- hexagonal Th7Rh3 (P63mc): r²SCAN0 magnetic moment 0.00 μ_B/atom
- T′-Nd2CuO4 (I4/mmm): LDA (remark: 4f moments left out) magnetic moment 0.00 μ_B/atom
- L21 Co2TiAl: BEEF-vdW magnetic moment 0.25 μ_B/atom [measured: saturation moment per atom 0.175 μB (L2_1)]
- orthorhombic GdScS3 (Pnma): r²SCAN+D4 (remark: in its own antiferromagnetic order) magnetic moment 0.00 μ_B/atom
- hexagonal Mn5Si3 (P63/mcm): B3LYP magnetic moment 1.93 μ_B/atom
- inverse Heusler Fe2CoGa: r²SCAN0 (remark: in its own antiferromagnetic order) magnetic moment 0.00 μ_B/atom [measured: Fe2CoGa (L2_1, Fm-3m): saturation moment per atom 1.27 μB]
- trirutile-type NiTa2O6: revPBE (remark: in its own antiferromagnetic order) magnetic moment 0.00 μ_B/atom
- NaV2O4 (C2/c): GGA-PBEsol (remark: in its own antiferromagnetic order) magnetic moment 0.00 μ_B/atom
- pyrite-type NiSe2: rVV10 magnetic moment 0.00 μ_B/atom
- hexagonal IrSi3 (P63mc): optB86b-vdW magnetic moment 0.00 μ_B/atom
- Rh2Si (Pnma): revPBE magnetic moment 0.00 μ_B/atom
- Th2S3 (Pnma): vdW-DF2 magnetic moment 0.00 μ_B/atom
- tetragonal Na2Ti2Sb2O (I4/mmm): PBE0 magnetic moment 0.29 μ_B/atom
- C15 TaCo2: vdW-DF2 magnetic moment 0.18 μ_B/atom
- hexagonal Pd2Ge (P-62m): LAK magnetic moment 0.00 μ_B/atom
- tetragonal Eu2ZnGe2OS6 (P-421m): r²SCAN+rVV10 magnetic moment 1.17 μ_B/atom
- C40 NbSi2 (P6222): r²SCAN0 magnetic moment 0.00 μ_B/atom
- orthorhombic BiCu3O2(SeO3)2Cl (Pmmn): r²SCAN+D3 magnetic moment 0.20 μ_B/atom
- tenorite (CuO): PBE+D3 magnetic moment 0.00 μ_B/atom
- rutile CrO2 (P42/mnm): PBE0 magnetic moment 0.67 μ_B/atom [measured: saturation moment per atom 0.7 μB]
- spinel CdCr2Se4 (Fd-3m): vdW-DF2 magnetic moment 0.86 μ_B/atom [measured: saturation moment per atom 0.771 μB (spinel, 4 K)]
- cubic perovskite KMnF3 (Pm-3m): LAK (remark: in its own antiferromagnetic order) magnetic moment 0.00 μ_B/atom
- tetragonal Cr5Ge3 (I4/mcm): optB86b-vdW (remark: in its own antiferromagnetic order) magnetic moment 0.00 μ_B/atom
- inverse spinel Fe2TiO4 (Imma): rev-vdW-DF2 magnetic moment 0.03 μ_B/atom [measured: Fe2TiO4 (ulvöspinel, Fd-3m): saturation moment per atom 0.029 μB (in a saturating field, approximate; weak net moment of a nominal antiferromagnet)]
- half-Heusler GdPdBi: rVV10 (remark: in its own antiferromagnetic order) magnetic moment 0.00 μ_B/atom
- trigonal Mn4Nb2O9 (P-3c1): GGA-PBE (remark: in its own antiferromagnetic order) magnetic moment 0.00 μ_B/atom
- Fe2P-type Pd2Si: OFR2 magnetic moment 0.00 μ_B/atom
- blue bronze K3Mo10O30: HSEsol magnetic moment 0.02 μ_B/atom
- Heusler Rh2MnGe (Fm-3m): GGA-PBEsol (remark: in its own antiferromagnetic order) magnetic moment 0.00 μ_B/atom [measured: saturation moment per atom 1.07 μB (L2_1)]
- Fe2As (P4/nmm): r²SCANh (remark: in its own antiferromagnetic order) magnetic moment 0.00 μ_B/atom
- orthorhombic CeNiC2 (Amm2): HSEsol magnetic moment 0.30 μ_B/atom
- NiAs-type MnAs: r²SCANh magnetic moment 2.00 μ_B/atom [measured: saturation moment per atom 1.7 μB (NiAs type, 0 K)]